DFT results

With r²SCAN, we obtain for Ca2AlTaO6 (P4mm) a computed least direct gap with spin-orbit coupling of 3.56 eV. Calculations on Rh3MnCa2As4 (P-4m2) with r²SCAN yield a quadrupole coupling size (Mn) of 10.2 MHz and a highest NQR line (Mn) of 2.80 MHz. With r²SCAN, we obtain for the 99Ru Mössbauer spectrum of NbV2Ru3 (Pmma) a mean isomer shift against Ru metal of 0.05 mm/s. Calculations on ordered SrSn1.5Ge0.5 (Pmm2) with r²SCAN yield a reflectance (450 nm) of 48 %, a reflectance (550 nm) of 46 %, a reflectance (633 nm) of 40 % and a reflectance (650 nm) of 40 %. Calculations on Cd2OS (I-42d) with r²SCAN yield an electron mass (in the ab plane) of 0.13 m_e and an electron mass (along c) of 0.11 m_e. With r²SCAN, we obtain for Cu2Zr2GeSiAs2 (P-4m2) a shear modulus of 79.5 GPa, a Young's modulus of 198 GPa, a Poisson ratio of 0.24, a density of 7.09 g/cm³, a hydrostatic bulk modulus of 128 GPa and a universal anisotropy index of 0.18. Calculations on Zr2VRu5B2 (P4/mbm) with r²SCAN yield a reflectance (450 nm) of 58 %, a reflectance (550 nm) of 56 %, a reflectance (633 nm) of 58 % and a reflectance (650 nm) of 58 %. Calculations on ScFeCu2O4 (P-3m1) with r2SCAN+U yield a field gradient Vzz (Cu) of -8.42 ×10²¹ V/m², a field gradient's asymmetry (Cu) of 0.02, a quadrupole coupling size (Cu) of 44.8 MHz, a highest NQR line (Cu) of 22.4 MHz, a field gradient Vzz (Fe) of 4.64 ×10²¹ V/m² and a field gradient's asymmetry (Fe) of 0.01.